When interstitial H (charge +1; 5.2 Å into the GaN from the interface at the N face (000-1) of GaN; nearest its centre are H at 0.0 Å, N at 1.0 Å and Ga at 2.0 Å) in a stack of SiO2/GaN stack with interfaces on the polar GaN faces is calculated with PBEsol on HSE06 geometries (remark: atoms' shifts narrowly missed their lab check; one small model of the interface), the defect-induced N 1s XPS binding energy shift in the initial-state approximation, averaged over 4 atoms located 3.3 Å from the center of the defect is 0.29 eV, the initial-state Ga 2p binding energy shift due to the defect, for a single atom 3.3 Å from the defect centre is 0.29 eV and the initial-state Ga 2p binding energy shift due to the defect, for a single atom 3.4 Å from the defect centre is 0.29 eV.
When interstitial H (charge +1; 2.7 Å into the Al0.25Ga0.75N from the interface at the Ga face (0001) of GaN; nearest its centre are H at 0.0 Å, N at 1.0 Å and Al at 2.0 Å) in a stack of epitaxial Al0.25Ga0.75N on GaN(0001) with no misfit strain relaxation is calculated with PBEsol on HSE06 geometries (remark: atoms' shifts narrowly missed their lab check; one small model of the interface; the alloy is an ordered stand-in), the initial-state N 1s binding energy shift due to the defect, for a single atom 1.0 Å from the defect centre is 0.84 eV, the initial-state Al 2p binding energy shift due to the defect, for a single atom 2.0 Å from the defect centre is 0.93 eV, the defect-induced Ga 2p XPS binding energy shift in the initial-state approximation, averaged over 3 atoms located 2.4 Å from the center of the defect is 0.29 eV, the defect-induced N 1s XPS binding energy shift in the initial-state approximation, averaged over 3 atoms located 2.6 Å from the center of the defect is 0.40 eV, the defect-induced N 1s XPS binding energy shift in the initial-state approximation, averaged over 6 atoms located 3.3 Å from the center of the defect is 0.29 eV and the defect-induced Ga 2p XPS binding energy shift in the initial-state approximation, averaged over 2 atoms located 3.4 Å from the center of the defect is 0.28 eV.
We ran PBEsol on r²SCAN geometries on an O vacancy (2.1 Å into the amorphous HfO2 from the electrode's outer plane; nearest its centre are O at 2.3 Å, Ti at 2.4 Å and O at 2.5 Å) in a stack of TiN(001)/a-HfO2/TiN(001) MIM structure with 5.2 added oxygen atoms per nm² (remark: atoms' shifts narrowly missed their lab check; one small model of the interface; the stack has a lower, rebuilt form) and found that its initial-state N 1s binding energy shift due to the defect, for a single atom 3.0 Å from the defect centre is 0.21 eV, its initial-state N 1s binding energy shift due to the defect, for a single atom 3.1 Å from the defect centre is 0.21 eV, its defect-induced O 1s XPS binding energy shift in the initial-state approximation, averaged over 2 atoms located 3.1 Å from the center of the defect is 0.12 eV, its initial-state Ti 2p binding energy shift due to the defect, for a single atom 3.2 Å from the defect centre is 0.19 eV, its initial-state Ti 2p binding energy shift due to the defect, for a single atom 3.3 Å from the defect centre is 0.17 eV and its initial-state O 1s binding energy shift due to the defect, for a single atom 3.3 Å from the defect centre is 0.09 eV.
We ran PBEsol on HSE06 geometries on an N vacancy (charge +1; 5.1 Å into the amorphous Si3N4 from the interface at the Ga face (0001) of GaN; nearest its centre are Si at 1.7 Å, Si at 2.1 Å and N at 2.7 Å) in a stack of Si3N4/GaN stack with interfaces on the polar GaN faces (remark: atoms' shifts narrowly missed their lab check; one small model of the interface; includes a wider rearrangement of the stack; atoms move off their sites) and found that its initial-state N 1s binding energy shift due to the defect, for a single atom 3.3 Å from the defect centre is -0.03 eV, its change in Si 2p binding energy on introducing the defect (initial-state model, single atom, lower in value of 2 kinds of site 3.4 Å from the defect centre) is -0.22 eV and its initial-state Si 2p core-level shift (CLS) in binding energy due to the defect for a single atom at 3.4 Å from its centre (higher in value of 2 inequivalent sites there) is 0.41 eV.